orthorhombic CuInZrSe₃ [Cmcm], valence-band holes by r²SCAN + spin-orbit coupling (remark: The undoped crystal's own electrons and holes change the coefficient by 10 μV/K or more up to 10¹⁹ per cm³ at 600 K and up to 10²⁰ at 900 K, and the second set's often at heavier doping and lower temperature too. Those values hang on the gap, and on giving electrons and holes the same relaxation time. r2SCAN usually makes a gap too narrow. HSE06 gives these bands a gap of 0.78 eV) => peak thermoelectric power factor per relaxation time at 300 K for a thermopower magnitude of 100 μV/K or more 8.5 ×10¹⁰ W/(m K² s)
monoclinic BiCrSe₃ [P2₁/m], at T = 300 K by r²SCAN+rVV10 => median speed of heat-carrying phonons along the highest-κ direction 1.5 km/s, median heat-carrier lifetime in the most thermally conductive direction 30 ps
monoclinic Ba₃SrN₂F₂ [Cm] by r2SCAN meta-GGA => avg. on-site spring constant k of Ba 85 N/m, avg. on-site spring constant k of Sr 93 N/m, avg. on-site spring constant k of N 70 N/m, avg. on-site spring constant k of F 29 N/m
monoclinic silver orthothioantimonite [P2₁/c], valence-band holes by HSE06 + spin-orbit coupling => largest ratio of power factor to scattering time at 300 K 14 ×10¹⁰ W/(m K² s), largest ratio of power factor to scattering time at 600 K 22 ×10¹⁰ W/(m K² s), largest ratio of power factor to scattering time at 900 K 26 ×10¹⁰ W/(m K² s)
trigonal MgZn₄Se₅ [P3m1] by r2SCAN meta-GGA => % change in a per 1% change in cell volume 0.35, linear strain along c (%) per 1% increase in volume 0.30
triclinic La₂FeGeO₆ [P1̄] by r²SCAN+U => vibrational Helmholtz energy A_vib at 50 K 58 meV/atom, vibrational Helmholtz energy A_vib at 100 K 56 meV/atom, vibrational Helmholtz energy A_vib at 200 K 45 meV/atom, vibrational Helmholtz energy A_vib at 298 K 26 meV/atom, vibrational Helmholtz energy A_vib at 600 K -70 meV/atom, vibrational Helmholtz energy A_vib at 1000 K -253 meV/atom
triclinic HfZr₃O₈ [P1̄] by r2SCAN meta-GGA => volume per atom 12 Å^3/atom
Zn3CoO4 [Pmn21] by r²SCAN+U => r.m.s. amplitude of vibration of oxygen parallel to the a axis at 298 K 0.084 Å, root-mean-square displacement of oxygen atoms along b at 298 K 0.085 Å, rms displacement of O along c at 298 K 0.088 Å
rhombohedral Tl₃Sc₃PaS₈ [R3̄m] by r²SCAN+rVV10 => rms displacement of S along c at 298 K 0.105 Å, √⟨u_⊥c²⟩ of S at 298 K 0.096 Å
Zn2Sn2AsP3 [C2], holes by r²SCAN + spin-orbit coupling (remark: The undoped crystal's own electrons and holes change the coefficient by 10 μV/K or more up to 10¹⁸ per cm³ at 900 K, and the second set's often at heavier doping and lower temperature too. Those values hang on the gap, and on giving electrons and holes the same relaxation time. r2SCAN usually makes a gap too narrow. HSE06 gives these bands a gap of 1.37 eV) => peak thermoelectric power factor per relaxation time at 300 K for a thermopower magnitude of 100 μV/K or more 11 ×10¹⁰ W/(m K² s)
monoclinic Cu₂CdSiSe₃S [Cm], n-type carriers by HSE06 + spin-orbit coupling => thermopower S with 1e+18 carriers/cm³ at 600 K -352 uV/K, thermopower S with 1e+19 carriers/cm³ at 600 K -169 uV/K, thermopower S with 1e+20 carriers/cm³ at 600 K -56 uV/K
monoclinic sodium scandium pyrophosphate [P2₁/c] by r2SCAN meta-GGA => highest polar LO phonon frequency 1281 1/cm